Relaxed structures from a DFT study of interstitial H in amorphous Ga-Sn oxide (Ga:Sn = 1:1)

They can include metastable forms and reference structures, such as a clean host or a free molecule. Learned potentials proposed many of the starting structures, and made any amorphous part.

A periodic cell (Ga28HO98Sn28, charge +1), relaxed in r2SCAN:
155
Lattice="12.4645 0 0 0 12.4645 0 0 0 12.4645" pbc="T T T"
O 5.78 2.79 0.023
Ga 5.439 8.252 0.04
Sn 0.366 8.034 0.319
O 3.31 1.507 0.377
O 10.568 4.316 0.709
Sn 5.645 4.772 0.674
O 1.194 3.614 0.771
O 1.627 6.606 0.799
Sn 10.246 0.247 0.946
O 1.203 9.773 0.919
Ga 5.066 1.389 0.955
O 6.234 9.657 0.99
H 5.976 11.654 0.967
O 3.677 4.421 1.06
O 5.236 6.702 1.082
O 11.757 11.56 1.147
Ga 9.019 5.193 1.337
O 6.168 0.018 1.448
Ga 8.099 9.958 1.371
Sn 11.856 2.969 1.507
O 9.163 8.432 1.47
O 3.616 11.592 1.749
O 7.29 4.538 1.908
O 3.913 8.758 1.916
Ga 2.645 10.07 1.915
O 8.794 11.674 1.868
Sn 2.633 2.79 1.953
O 11.876 8.364 2.163
O 10.495 1.707 2.349
O 0.892 1.856 2.592
O 4.336 1.867 2.641
Sn 12.213 10.379 2.584
Ga 5.446 9.711 2.725
O 9.671 6.014 2.88
Sn 4.164 6.973 2.903
O 7.847 1.775 3.015
O 12.069 4.511 3.004
Sn 10.135 7.999 3.212
O 7.192 10.314 3.262
Sn 7.529 12.301 3.34
O 2.268 6.791 3.426
Sn 4.005 0.018 3.455
Ga 7.299 3.485 3.495
O 1.561 10.222 3.487
O 5.708 8.101 3.614
O 2.608 3.752 3.749
O 4.934 5.359 3.665
O 10.542 9.964 3.716
Ga 9.627 1.851 3.978
Sn 1.273 5.216 4.021
O 9.103 3.676 4.083
O 4.447 10.614 4.078
O 12.079 12.025 4.118
Ga 0.489 1.192 4.291
O 5.837 0.362 4.418
Sn 10.588 5.017 4.497
O 9.109 0.123 4.637
O 2.468 0.406 4.615
O 8.615 8.015 4.57
O 5.957 3.232 4.688
O 11.256 2.158 4.845
O 11.108 7.085 4.854
Ga 6.866 8.541 4.941
Sn 4.216 4.302 5.185
Ga 1.487 9.967 5.294
Sn 10.603 11.263 5.345
O 12.397 4.759 5.46
O 1.261 8.153 5.588
Ga 5.638 1.657 5.833
O 2.418 5.299 5.9
Ga 4.779 10.879 5.927
O 0.956 1.861 6.027
O 12.188 10.047 6.02
O 6.417 10.055 5.982
O 3.909 2.489 6.099
O 4.345 7.553 6.15
Ga 8.811 6.975 6.159
O 9.499 5.258 6.32
O 7.005 7.232 6.258
O 3.01 10.341 6.293
Ga 2.666 1.111 6.362
O 9.371 10.308 6.563
Sn 11.857 8.082 6.66
O 4.743 0.141 6.785
Sn 11.508 2.048 6.844
Sn 2.546 7.29 6.821
O 5.119 4.984 6.941
O 10.979 0.051 6.958
O 6.739 2.381 7.098
Ga 0.794 4.867 7.131
O 9.602 2.62 7.179
Ga 7.725 10.61 7.216
O 9.944 7.768 7.332
Ga 5.601 6.865 7.386
O 0.566 6.658 7.525
O 2.182 12.365 7.711
O 7.314 12.308 7.775
O 11.743 3.977 7.894
Ga 6.462 4.098 7.914
Ga 9.73 4.322 8.062
Ga 8.153 1.676 8.19
Ga 2.913 10.558 8.182
O 1.854 3.846 8.41
O 2.353 8.764 8.352
O 7.564 9.197 8.44
O 3.005 6.284 8.518
O 12.361 1.586 8.623
O 6.925 5.937 8.588
O 11.599 9.023 8.58
O 4.756 10.634 8.577
Ga 10.502 12.085 8.7
Ga 9.579 8.941 8.761
O 8.001 3.558 8.928
O 4.978 7.851 8.884
Sn 5.576 0.021 8.951
O 9.566 1.074 9.32
O 5.257 3.589 9.316
Sn 3.581 4.607 9.313
Sn 1.143 0.184 9.368
O 9.433 10.748 9.355
O 9.671 5.513 9.545
Sn 0.34 3.261 9.708
O 6.82 1.354 9.79
Sn 6.001 9.315 9.759
O 1.919 10.836 9.831
O 11.948 11.618 9.762
O 3.919 0.725 9.856
Sn 3.17 7.798 9.989
Sn 0.211 9.683 10.084
Sn 7.862 6.398 10.346
O 9.254 7.951 10.299
O 10.919 3.36 10.367
O 6.59 11.164 10.394
O 1.324 1.635 10.689
Sn 6.882 3.108 10.722
Ga 8.415 11.293 10.83
O 2.941 3.613 10.917
O 0.427 4.938 10.888
O 1.354 8.189 10.865
Ga 9.862 1.925 11.025
O 3.502 6.04 10.969
Ga 3.14 1.796 11.07
O 6.71 7.917 11.135
O 4.337 9.005 11.181
O 6.462 5.045 11.315
Sn 10.733 5.199 11.302
O 9.165 0.247 11.731
O 8.561 3.016 11.691
O 11.556 9.386 11.711
Ga 9.888 8.46 12.008
O 8.863 5.962 12.118
O 8.726 9.991 12.067
Sn 2.113 5.092 12.158
O 11.208 6.954 12.174
O 11.27 1.696 12.394

A periodic cell (Ga28HO98Sn28, charge +1), relaxed in HSE06:
155
Lattice="12.4645 0 0 0 12.4645 0 0 0 12.4645" pbc="T T T"
O 5.779 2.797 0.025
Ga 5.461 8.238 0.034
Sn 0.361 8.037 0.31
O 3.298 1.518 0.375
O 10.574 4.321 0.71
Sn 5.641 4.77 0.678
O 1.19 3.618 0.788
O 1.6 6.601 0.773
Sn 10.259 0.251 0.949
Ga 5.05 1.4 0.946
O 1.198 9.755 0.944
O 3.677 4.411 1.048
O 6.233 9.634 0.996
H 5.954 11.666 0.971
O 5.221 6.697 1.083
O 11.747 11.554 1.176
Ga 9.021 5.195 1.336
O 6.143 0.028 1.444
Ga 8.095 9.967 1.373
Sn 11.855 2.974 1.512
O 9.163 8.444 1.477
O 3.589 11.6 1.766
O 8.783 11.699 1.843
O 7.287 4.544 1.907
Ga 2.638 10.071 1.934
Sn 2.627 2.791 1.954
O 3.907 8.763 1.953
O 11.854 8.364 2.149
O 10.504 1.709 2.347
O 0.888 1.873 2.601
O 4.319 1.866 2.628
Sn 12.21 10.359 2.588
Ga 5.454 9.708 2.733
O 9.68 6.02 2.875
Sn 4.162 6.979 2.91
O 7.859 1.786 3.024
O 12.073 4.508 3.016
Sn 10.124 8.004 3.211
O 7.189 10.347 3.231
Sn 7.536 12.317 3.326
O 2.272 6.762 3.413
Sn 4.015 0.028 3.451
Ga 7.311 3.494 3.499
O 1.542 10.21 3.498
O 5.702 8.104 3.628
O 2.617 3.755 3.741
O 4.919 5.372 3.676
O 10.551 9.957 3.723
Ga 9.633 1.857 3.972
Sn 1.285 5.201 4.024
O 9.118 3.688 4.081
O 4.46 10.633 4.075
O 12.079 12.016 4.128
Ga 0.479 1.186 4.289
O 5.845 0.382 4.396
Sn 10.596 5.032 4.489
O 9.119 0.121 4.611
O 2.484 0.413 4.607
O 8.598 8.009 4.562
O 5.958 3.238 4.679
O 11.252 2.152 4.853
O 11.089 7.096 4.858
Ga 6.847 8.512 4.969
Sn 4.227 4.305 5.187
Ga 1.484 9.963 5.304
Sn 10.602 11.264 5.34
O 12.401 4.782 5.453
O 1.272 8.155 5.61
Ga 5.638 1.659 5.831
O 2.425 5.294 5.898
Ga 4.779 10.888 5.918
O 0.945 1.842 6.024
O 6.41 10.048 5.98
O 12.182 10.035 6.019
O 3.911 2.494 6.087
Ga 8.831 6.982 6.148
O 4.349 7.546 6.167
Ga 2.667 1.116 6.348
O 9.518 5.268 6.314
O 7.025 7.229 6.288
O 3.007 10.355 6.297
O 9.361 10.34 6.556
Sn 11.867 8.084 6.663
O 4.755 0.137 6.772
Sn 11.499 2.044 6.84
Sn 2.555 7.283 6.828
O 5.15 4.987 6.914
O 10.974 0.054 6.951
O 6.737 2.383 7.097
Ga 0.79 4.873 7.129
O 9.606 2.624 7.198
Ga 7.715 10.612 7.213
O 9.955 7.793 7.316
Ga 5.605 6.855 7.398
O 0.575 6.661 7.519
O 2.212 12.392 7.724
O 7.303 12.303 7.795
O 11.746 3.973 7.886
Ga 6.447 4.093 7.924
Ga 9.733 4.325 8.057
Ga 8.139 1.685 8.202
Ga 2.927 10.561 8.184
O 1.839 3.866 8.426
O 2.382 8.757 8.353
O 7.565 9.209 8.446
O 3.039 6.279 8.511
O 12.352 1.591 8.61
O 6.92 5.931 8.613
O 11.612 9.005 8.585
O 4.762 10.64 8.598
Ga 10.486 12.082 8.687
Ga 9.58 8.934 8.763
O 7.985 3.561 8.932
O 4.986 7.856 8.889
Sn 5.589 0.01 8.974
Sn 1.12 0.18 9.336
O 9.555 1.066 9.317
O 5.236 3.618 9.325
Sn 3.554 4.608 9.34
O 9.441 10.737 9.356
O 9.673 5.498 9.553
Sn 0.328 3.258 9.698
O 11.945 11.607 9.726
O 6.806 1.371 9.784
Sn 6.008 9.309 9.759
O 1.899 10.842 9.802
O 3.96 0.72 9.888
Sn 3.178 7.796 9.985
Sn 0.214 9.68 10.076
Sn 7.868 6.389 10.348
O 9.253 7.941 10.296
O 10.923 3.354 10.377
O 6.604 11.151 10.396
O 1.325 1.626 10.645
Sn 6.877 3.112 10.725
Ga 8.43 11.281 10.833
O 2.919 3.604 10.926
O 0.419 4.916 10.895
O 1.37 8.213 10.863
Ga 9.862 1.917 11.023
O 3.461 6.033 10.959
Ga 3.128 1.783 11.065
O 6.718 7.908 11.124
O 4.352 8.978 11.178
O 6.47 5.038 11.333
Sn 10.737 5.194 11.303
O 9.21 0.224 11.722
O 8.549 2.986 11.686
O 11.567 9.38 11.699
Ga 9.893 8.461 12.002
O 8.87 5.944 12.109
O 8.726 9.979 12.068
Sn 2.098 5.081 12.163
O 11.21 6.957 12.151
O 11.269 1.704 12.409

A periodic cell (Ga28HO98Sn28, charge +1), relaxed in r2SCAN:
155
Lattice="12.4645 0 0 0 12.4645 0 0 0 12.4645" pbc="T T T"
Ga 5.469 8.201 0.004
O 5.873 2.784 0.088
Sn 0.342 8.019 0.257
O 3.445 1.563 0.396
H 0.804 10.558 0.461
O 1.398 9.798 0.646
O 10.591 4.287 0.702
Sn 5.647 4.777 0.701
O 1.2 3.613 0.77
O 1.617 6.638 0.782
Sn 10.289 0.185 0.949
O 3.672 4.438 1.034
O 6.292 9.534 0.982
Ga 5.198 1.396 1.055
O 5.209 6.706 1.092
O 11.824 11.453 1.185
Ga 9.026 5.153 1.311
Ga 8.103 9.954 1.349
O 9.202 8.439 1.441
Sn 11.87 2.941 1.524
O 8.758 11.687 1.843
O 3.048 11.851 1.791
Sn 2.654 2.798 1.946
O 7.303 4.546 1.925
O 3.868 8.814 1.907
O 5.834 12.388 1.925
Ga 2.633 10.14 2.004
O 11.908 8.486 2.113
O 10.511 1.643 2.355
O 0.9 1.857 2.598
O 4.365 2.01 2.692
Ga 5.493 9.721 2.656
O 9.697 5.993 2.838
Sn 12.085 10.437 2.811
Sn 4.149 7.018 2.926
O 12.069 4.497 3.001
O 7.834 1.766 3.054
Sn 10.137 7.969 3.172
Sn 4.068 0.086 3.312
O 7.237 10.258 3.299
Sn 7.438 12.292 3.325
O 2.246 6.799 3.418
Ga 7.313 3.487 3.512
O 1.47 10.093 3.479
O 4.914 5.369 3.64
O 5.688 8.133 3.612
O 2.595 3.766 3.746
O 10.416 9.951 3.782
O 4.429 10.654 3.917
Ga 9.627 1.809 3.982
Sn 1.265 5.216 4.026
O 9.131 3.654 4.061
O 12.04 12.038 4.162
Ga 0.549 1.189 4.304
Sn 10.59 5.006 4.481
O 8.62 7.951 4.529
O 9.075 0.092 4.635
O 5.809 0.288 4.615
O 2.539 0.409 4.598
O 5.978 3.254 4.716
O 11.161 7.074 4.784
O 11.262 2.113 4.856
Ga 6.911 8.631 4.874
Sn 4.217 4.313 5.172
Ga 1.524 9.966 5.314
Sn 10.536 11.275 5.419
O 12.383 4.736 5.461
O 1.265 8.163 5.598
Ga 4.824 11.057 5.762
Ga 5.631 1.695 5.887
O 2.4 5.285 5.902
O 0.981 1.841 6.037
O 12.168 10.037 5.95
O 6.387 10.11 5.955
O 3.907 2.522 6.116
O 4.311 7.495 6.094
Ga 8.765 6.96 6.152
O 6.989 7.335 6.242
O 3.095 10.357 6.215
O 9.488 5.254 6.299
Ga 2.712 1.08 6.352
Sn 11.85 8.065 6.613
O 9.325 10.282 6.613
Sn 2.533 7.258 6.811
O 4.688 0.192 6.883
Sn 11.531 2.037 6.855
O 5.132 4.995 6.939
O 10.969 0.045 6.995
O 6.753 2.409 7.13
Ga 0.785 4.848 7.133
O 9.612 2.606 7.191
Ga 7.665 10.635 7.22
Ga 5.592 6.88 7.335
O 9.938 7.753 7.29
O 0.546 6.644 7.503
O 2.134 12.291 7.653
O 7.292 12.333 7.793
O 11.747 3.954 7.903
Ga 6.474 4.12 7.936
Ga 9.745 4.312 8.048
Ga 2.962 10.545 8.114
Ga 8.154 1.678 8.213
O 2.353 8.766 8.31
O 1.854 3.836 8.409
O 7.555 9.217 8.437
O 6.973 5.95 8.548
O 2.984 6.273 8.518
O 11.596 9.035 8.504
O 12.405 1.565 8.633
O 4.76 10.635 8.629
Ga 9.561 8.964 8.697
O 4.98 7.845 8.847
Ga 10.539 12.098 8.755
Sn 5.547 0.031 8.971
O 8.014 3.557 8.962
O 9.568 1.074 9.344
O 5.268 3.61 9.336
Sn 3.579 4.599 9.311
Sn 1.226 0.168 9.371
O 9.463 10.749 9.366
O 9.709 5.498 9.531
Sn 0.376 3.233 9.732
O 3.84 0.744 9.811
O 6.794 1.355 9.828
Sn 5.996 9.312 9.751
O 1.968 10.798 9.813
O 12.011 11.603 9.757
Sn 3.182 7.788 9.96
Sn 0.257 9.647 9.98
Sn 7.895 6.389 10.317
O 9.28 7.954 10.251
O 10.956 3.325 10.396
O 6.6 11.161 10.393
O 1.331 1.596 10.735
Sn 6.908 3.112 10.75
O 1.339 8.128 10.797
Ga 8.414 11.29 10.818
O 2.899 3.604 10.901
O 0.429 4.942 10.89
O 3.509 6.034 10.96
Ga 3.154 1.791 11.11
Ga 9.89 1.906 11.051
O 6.732 7.893 11.096
O 4.354 8.969 11.167
O 6.472 5.044 11.335
Sn 10.752 5.174 11.294
O 9.219 0.212 11.732
O 8.591 2.992 11.718
O 11.61 9.392 11.653
Ga 9.903 8.479 11.958
O 8.883 5.923 12.088
O 8.759 9.993 12.052
Sn 2.12 5.1 12.16
O 11.185 6.956 12.167
O 11.311 1.639 12.417

A periodic cell (Ga28HO98Sn28, charge +1), relaxed in HSE06:
155
Lattice="12.4645 0 0 0 12.4645 0 0 0 12.4645" pbc="T T T"
Ga 5.485 8.189 0
O 5.862 2.787 0.084
Sn 0.332 8.019 0.251
O 3.424 1.566 0.394
H 0.791 10.549 0.477
O 10.593 4.292 0.703
Sn 5.644 4.77 0.701
O 1.383 9.792 0.664
O 1.198 3.618 0.79
O 1.588 6.631 0.759
Sn 10.302 0.193 0.953
Ga 5.175 1.399 1.043
O 3.673 4.429 1.025
O 6.29 9.515 0.99
O 5.199 6.697 1.091
O 11.818 11.453 1.203
Ga 9.028 5.157 1.312
O 9.204 8.45 1.45
Ga 8.099 9.961 1.358
Sn 11.869 2.949 1.529
O 8.763 11.706 1.825
O 3.08 11.836 1.802
Sn 2.649 2.798 1.949
O 7.299 4.548 1.921
O 3.863 8.814 1.94
O 5.842 12.415 1.918
Ga 2.628 10.139 2.011
O 11.893 8.489 2.105
O 10.523 1.648 2.354
O 0.897 1.871 2.606
O 4.347 2.003 2.679
Ga 5.497 9.72 2.665
O 9.706 6.001 2.835
Sn 12.079 10.427 2.813
Sn 4.149 7.019 2.926
O 12.075 4.497 3.012
O 7.853 1.777 3.064
Sn 10.126 7.974 3.175
Sn 4.086 0.09 3.314
O 7.236 10.287 3.265
Sn 7.443 12.309 3.305
O 2.253 6.773 3.405
Ga 7.327 3.494 3.515
O 1.457 10.095 3.481
O 5.68 8.135 3.622
O 2.604 3.77 3.74
O 4.9 5.384 3.655
O 10.426 9.943 3.79
O 4.445 10.669 3.926
Ga 9.634 1.813 3.976
Sn 1.279 5.204 4.027
O 9.147 3.667 4.062
O 12.04 12.026 4.164
Ga 0.539 1.183 4.301
Sn 10.6 5.022 4.474
O 8.604 7.951 4.522
O 9.087 0.087 4.609
O 5.825 0.308 4.594
O 2.557 0.417 4.588
O 5.981 3.258 4.704
O 11.139 7.087 4.789
O 11.259 2.106 4.864
Ga 6.888 8.6 4.901
Sn 4.23 4.314 5.175
Ga 1.52 9.96 5.315
Sn 10.534 11.278 5.412
O 12.39 4.761 5.452
O 1.273 8.163 5.614
Ga 4.821 11.053 5.767
Ga 5.636 1.695 5.881
O 2.408 5.284 5.9
O 6.388 10.106 5.948
O 0.971 1.82 6.033
O 12.165 10.029 5.95
O 3.914 2.525 6.105
Ga 8.785 6.967 6.141
O 4.316 7.501 6.118
O 3.079 10.373 6.221
Ga 2.715 1.085 6.336
O 9.509 5.266 6.294
O 7.007 7.326 6.267
Sn 11.859 8.07 6.616
O 9.323 10.315 6.615
Sn 2.542 7.256 6.818
O 4.704 0.184 6.868
Sn 11.521 2.034 6.85
O 5.163 5 6.91
O 10.964 0.048 6.985
O 6.75 2.413 7.128
Ga 0.783 4.857 7.129
O 9.616 2.612 7.211
Ga 7.659 10.636 7.218
Ga 5.596 6.872 7.348
O 9.948 7.779 7.274
O 0.555 6.65 7.496
O 2.168 12.324 7.672
O 7.284 12.328 7.809
O 11.751 3.952 7.892
Ga 6.457 4.117 7.946
Ga 9.751 4.317 8.044
Ga 2.969 10.551 8.12
Ga 8.139 1.689 8.225
O 2.381 8.761 8.313
O 1.838 3.858 8.427
O 7.554 9.227 8.44
O 3.016 6.27 8.511
O 11.608 9.018 8.511
O 12.39 1.573 8.62
O 6.967 5.944 8.572
O 4.763 10.638 8.642
Ga 9.559 8.957 8.701
Ga 10.515 12.091 8.738
O 4.987 7.848 8.856
Sn 5.558 0.022 8.984
O 7.995 3.56 8.969
Sn 1.189 0.164 9.342
O 9.555 1.065 9.34
O 5.245 3.64 9.341
Sn 3.551 4.601 9.34
O 9.465 10.736 9.37
O 9.709 5.483 9.539
Sn 0.361 3.232 9.722
O 11.997 11.593 9.724
O 3.888 0.736 9.842
O 6.781 1.371 9.818
Sn 6 9.308 9.751
O 1.939 10.807 9.786
Sn 3.186 7.787 9.957
Sn 0.253 9.646 9.979
O 9.275 7.944 10.25
Sn 7.897 6.381 10.319
O 10.956 3.32 10.401
O 6.611 11.149 10.391
O 1.335 1.59 10.687
Sn 6.904 3.112 10.753
O 1.351 8.153 10.797
Ga 8.424 11.277 10.824
O 2.884 3.596 10.914
O 0.419 4.918 10.9
Ga 9.888 1.896 11.047
O 3.465 6.028 10.954
Ga 3.146 1.778 11.103
O 6.736 7.885 11.086
O 4.364 8.945 11.163
O 6.479 5.034 11.35
Sn 10.752 5.167 11.296
O 11.614 9.386 11.646
O 9.266 0.187 11.723
O 8.576 2.958 11.714
Ga 9.901 8.478 11.955
O 8.887 5.905 12.079
O 11.184 6.957 12.145
O 8.751 9.98 12.057
Sn 2.106 5.088 12.167
O 11.311 1.651 12.431

A periodic cell (Ga28HO98Sn28, charge -1), relaxed in r2SCAN:
155
Lattice="12.4645 0 0 0 12.4645 0 0 0 12.4645" pbc="T T T"
Ga 5.468 8.142 0.011
Sn 0.287 7.999 0.272
O 3.363 1.478 0.547
O 10.54 4.301 0.694
O 1.144 3.518 0.816
O 1.488 6.558 0.821
Ga 5.242 1.225 0.86
O 1.07 9.727 0.871
Sn 10.114 0.252 0.987
O 6.225 9.535 0.977
O 3.518 4.409 1.137
Sn 5.523 4.745 1.104
O 11.498 11.41 1.118
O 5.165 6.717 1.163
Ga 9.018 5.226 1.289
Ga 8.03 9.961 1.34
O 9.121 8.435 1.423
Sn 11.805 2.933 1.546
O 3.098 11.622 1.565
O 8.567 11.726 1.818
O 5.504 2.809 1.885
O 3.835 8.775 1.918
Ga 2.507 9.994 1.886
Sn 2.59 2.646 2.018
O 7.395 4.655 2.031
O 5.759 12.425 2.022
O 11.811 8.332 2.134
O 10.421 1.695 2.384
Ga 5.384 9.816 2.634
Sn 12.13 10.351 2.586
O 0.777 1.84 2.677
O 9.709 6.005 2.846
H 5.417 2.761 2.879
O 12.044 4.495 3.027
Sn 4.116 7.075 3.004
Sn 3.691 0.164 3.14
O 7.881 1.747 3.165
Sn 10.104 7.983 3.173
O 7.175 10.235 3.322
Sn 7.371 12.286 3.396
Ga 7.425 3.493 3.519
O 4.904 5.343 3.518
O 2.228 6.752 3.48
O 1.453 10.093 3.471
O 5.612 8.224 3.647
O 10.475 9.924 3.732
O 2.629 3.71 3.778
O 4.357 10.819 3.852
Sn 1.258 5.144 4.032
Ga 9.633 1.759 4.068
O 11.992 11.985 4.07
O 9.174 3.641 4.171
Ga 0.492 1.098 4.369
O 5.848 3.135 4.453
Sn 10.584 5.051 4.517
O 8.589 7.955 4.511
O 9.08 0.022 4.65
O 2.279 0.172 4.722
O 5.91 0.227 4.761
O 11.117 7.089 4.844
Ga 6.907 8.708 4.835
O 11.265 2.033 4.914
Sn 4.223 4.314 5.143
Ga 1.532 10.065 5.292
Sn 10.572 11.234 5.372
O 12.375 4.729 5.489
O 1.27 8.224 5.612
Ga 4.841 11.169 5.656
Ga 5.625 1.685 5.87
O 2.406 5.234 5.91
O 4.287 7.414 5.987
O 6.333 10.116 5.962
O 12.19 10.073 5.995
O 0.994 1.912 6.08
O 3.895 2.505 6.062
Ga 8.779 7.024 6.161
O 3.154 10.33 6.184
O 9.451 5.289 6.328
O 7.009 7.447 6.273
Ga 2.676 1.04 6.366
Sn 11.888 8.101 6.633
O 9.334 10.248 6.589
O 5.33 5.033 6.725
Sn 2.525 7.238 6.77
O 4.612 0.235 6.903
Sn 11.558 2.009 6.909
O 6.844 2.506 6.939
O 10.984 0.025 7.003
O 9.629 2.596 7.178
Ga 0.779 4.815 7.171
Ga 7.663 10.64 7.163
Ga 5.575 6.914 7.276
O 9.974 7.773 7.313
O 0.581 6.628 7.498
O 2.059 12.227 7.638
O 7.264 12.332 7.682
O 11.743 3.926 7.933
Ga 6.518 4.147 7.866
Ga 9.732 4.3 8.042
Ga 8.145 1.671 8.128
Ga 2.961 10.516 8.059
O 2.369 8.729 8.267
O 3.141 6.26 8.442
O 1.827 3.87 8.508
O 11.644 9.072 8.528
O 7.589 9.282 8.462
O 6.95 5.987 8.562
O 4.743 10.632 8.637
O 12.447 1.516 8.689
Ga 9.616 9.054 8.659
O 4.988 7.899 8.79
Ga 10.651 12.16 8.806
Sn 5.504 0.03 8.914
O 8.014 3.613 8.931
O 5.249 3.693 9.216
O 9.56 1.085 9.328
Sn 3.534 4.622 9.418
O 9.541 10.803 9.383
Sn 1.421 0.185 9.468
O 6.779 1.436 9.509
O 9.771 5.549 9.48
O 3.703 0.709 9.728
Sn 5.999 9.328 9.745
Sn 0.356 3.161 9.81
O 2.03 10.743 9.811
O 12.114 11.666 9.828
Sn 3.164 7.805 9.929
Sn 0.256 9.713 10.053
Sn 7.992 6.471 10.206
O 9.298 8.023 10.215
O 10.883 3.321 10.389
O 6.588 11.201 10.358
Sn 6.731 3.057 10.711
O 1.438 1.646 10.798
O 1.339 8.165 10.816
Ga 8.407 11.302 10.779
O 0.404 4.879 10.938
Ga 9.774 1.923 11.043
O 2.99 3.597 11.01
O 3.361 6.066 10.959
O 6.72 7.835 11.073
Ga 3.414 1.803 11.195
O 4.372 8.93 11.159
Sn 10.744 5.167 11.28
O 11.533 9.351 11.624
O 9.102 0.238 11.729
O 5.398 1.854 11.653
O 8.392 2.903 11.723
O 6.119 4.715 11.684
O 8.787 5.826 11.982
Ga 9.863 8.527 11.957
O 8.664 9.993 12.026
Sn 2.082 5.034 12.245
O 11.1 6.939 12.167
O 11.176 1.674 12.433

A periodic cell (Ga28HO98Sn28, charge -1), relaxed in HSE06:
155
Lattice="12.4645 0 0 0 12.4645 0 0 0 12.4645" pbc="T T T"
Ga 5.493 8.129 0.003
Sn 0.282 7.999 0.263
O 3.356 1.49 0.551
O 10.543 4.307 0.694
O 1.139 3.52 0.828
O 1.465 6.55 0.791
Ga 5.232 1.244 0.873
O 1.062 9.709 0.886
Sn 10.125 0.251 0.99
O 6.225 9.517 0.986
O 3.512 4.404 1.133
Sn 5.513 4.747 1.113
O 5.157 6.716 1.168
O 11.505 11.421 1.15
Ga 9.015 5.227 1.284
Ga 8.027 9.966 1.344
O 9.125 8.446 1.427
Sn 11.803 2.936 1.549
O 3.099 11.613 1.568
O 8.57 11.736 1.81
O 5.497 2.827 1.899
Ga 2.499 9.991 1.891
Sn 2.581 2.648 2.021
O 7.392 4.66 2.031
O 3.828 8.779 1.952
O 5.766 12.446 2.022
O 11.794 8.333 2.121
O 10.426 1.695 2.38
Ga 5.382 9.817 2.641
Sn 12.125 10.336 2.592
O 0.772 1.856 2.684
O 9.714 6.01 2.839
H 5.415 2.778 2.888
O 12.052 4.494 3.035
Sn 4.116 7.078 3.01
Sn 3.678 0.169 3.126
O 7.888 1.753 3.176
Sn 10.098 7.983 3.169
O 7.169 10.251 3.306
Sn 7.372 12.295 3.386
Ga 7.435 3.499 3.52
O 4.889 5.354 3.532
O 2.236 6.726 3.467
O 1.441 10.092 3.474
O 5.6 8.231 3.662
O 10.489 9.912 3.741
O 2.637 3.713 3.771
O 4.369 10.848 3.85
Sn 1.269 5.132 4.035
Ga 9.638 1.759 4.061
O 11.997 11.974 4.086
O 9.188 3.651 4.166
Ga 0.485 1.094 4.368
O 5.858 3.152 4.457
Sn 10.593 5.06 4.506
O 8.583 7.956 4.501
O 9.092 0.015 4.625
O 2.284 0.196 4.706
O 5.941 0.235 4.768
O 11.101 7.092 4.843
Ga 6.902 8.701 4.844
O 11.258 2.026 4.924
Sn 4.23 4.316 5.148
Ga 1.528 10.047 5.293
Sn 10.574 11.233 5.37
O 12.381 4.75 5.479
O 1.277 8.214 5.627
Ga 4.85 11.185 5.651
Ga 5.632 1.688 5.867
O 2.414 5.23 5.907
O 3.901 2.505 6.049
O 4.282 7.411 6.006
O 6.339 10.121 5.955
O 12.185 10.056 5.992
O 0.98 1.901 6.081
Ga 8.793 7.027 6.147
O 3.143 10.351 6.179
O 9.467 5.296 6.32
O 7.02 7.443 6.276
Ga 2.673 1.047 6.351
Sn 11.893 8.098 6.63
O 9.332 10.272 6.589
O 5.336 5.035 6.724
Sn 2.528 7.23 6.783
O 4.624 0.234 6.898
Sn 11.55 2.002 6.909
O 10.981 0.023 7.001
O 6.834 2.51 6.951
O 9.63 2.594 7.198
Ga 0.771 4.817 7.169
Ga 7.66 10.647 7.165
Ga 5.582 6.912 7.276
O 9.981 7.794 7.293
O 0.582 6.629 7.489
O 2.083 12.251 7.644
O 7.257 12.33 7.704
O 11.743 3.917 7.922
Ga 6.504 4.147 7.883
Ga 9.731 4.3 8.036
Ga 8.13 1.68 8.144
Ga 2.968 10.52 8.054
O 2.396 8.724 8.268
O 3.142 6.257 8.449
O 1.813 3.883 8.517
O 11.655 9.061 8.527
O 7.589 9.289 8.46
O 6.965 5.987 8.574
O 4.746 10.631 8.642
O 12.438 1.518 8.683
Ga 9.621 9.057 8.651
O 4.996 7.89 8.793
Ga 10.64 12.16 8.8
Sn 5.501 0.023 8.916
O 8.001 3.611 8.939
O 5.234 3.724 9.233
O 9.546 1.078 9.332
Sn 3.513 4.623 9.43
O 9.544 10.797 9.383
Sn 1.407 0.183 9.452
O 6.746 1.447 9.505
O 9.778 5.535 9.484
O 3.718 0.693 9.741
Sn 6.001 9.32 9.736
Sn 0.347 3.156 9.802
O 2.012 10.749 9.784
O 12.113 11.659 9.803
Sn 3.168 7.801 9.928
Sn 0.256 9.712 10.044
Sn 8.014 6.475 10.196
O 9.305 8.023 10.206
O 10.888 3.315 10.399
O 6.595 11.184 10.35
Sn 6.717 3.052 10.72
O 1.44 1.644 10.764
O 1.35 8.188 10.812
Ga 8.41 11.292 10.782
O 0.398 4.856 10.944
Ga 9.77 1.916 11.045
O 2.979 3.591 11.012
O 3.329 6.059 10.952
O 6.733 7.828 11.059
Ga 3.415 1.796 11.194
O 4.388 8.902 11.151
Sn 10.749 5.16 11.28
O 11.544 9.348 11.616
O 9.136 0.217 11.727
O 5.392 1.854 11.663
O 8.374 2.873 11.715
O 6.114 4.69 11.712
Ga 9.87 8.533 11.95
O 8.791 5.81 11.967
O 8.663 9.985 12.028
O 11.102 6.941 12.141
Sn 2.073 5.021 12.248
O 11.169 1.681 12.447
